## Cu4GaSn (Cmcm)
DFT (r2SCAN) results
formation energy: -0.04 eV per atom